DFT results

Task: estimate the PBEsol result for Au2HgSiS3Se in Cm (constrained to the Ag2HgSiS3Se lattice) (remark: doubtful).
Answer: average electron effective mass 0.31 m_e

Task: estimate the TASK result for Au3PSSe3 in Cm.
Answer: average electron effective mass 0.20 m_e

Q: What does mBJ give for ZnHfSe3 in R-3 (at p = 6 GPa)?
A: The average electron effective mass is 0.72 m_e.

Q: What does vdW-DF3-opt1 give for C5H4N2O3Te2 in P-1?
A: The average electron effective mass is 1.95 m_e.

Task: estimate the TASK result for Hg3PI3 in Pm.
Answer: average electron effective mass 0.16 m_e

Q: What does r2SCAN+rVV10 give for an ultrathin sheet of Mo2S2SeTe?
A: The average electron effective mass is 0.54 m_e.

Task: estimate the PBEsol result for Ca6MoWO12 in R-3 (+1% strain applied along the [11-20] axis) (remark: doubtful).
Answer: average electron effective mass 4.51 m_e

Q: What does r2SCAN give for wurtsalt ZnZrN2 (remark: doubtful)?
A: The average electron effective mass is 1.81 m_e.

Q: What does mTASK give for NaAlSe2 in P-3m1?
A: The average electron effective mass is 0.43 m_e.

Q: What does GLLB-SC give for cotunnite HfO2 in Pnma (-1.5% biaxial strain in the (001) plane)?
A: The average electron effective mass is 0.88 m_e.

Task: estimate the PBEsol result for In2GaAlO6 in Cm ((010) biaxial strain, ε = -0.5%).
Answer: average electron effective mass 0.23 m_e

Q: What does PBEsol give for Fr3Cs2AgSbP in R3m?
A: The average electron effective mass is 0.16 m_e.

Q: What does SG4 give for Ba2TeSe2 in I4/mmm?
A: The average electron effective mass is 0.40 m_e.

Task: estimate the PBEsol result for shcherbinaite (vanadia).
Answer: average electron effective mass 2.67 m_e

Task: estimate the PBEsol+D3(BJ) result for C5H10CdN4O4S2 in P212121 (at p = 2 GPa).
Answer: average electron effective mass 2.95 m_e

Task: estimate the r2SCAN+D3(BJ) result for Cu2ZnCdGa2S6 in P1 (+2.4% biaxial (001) strain at constant perpendicular cell length).
Answer: average electron effective mass 0.15 m_e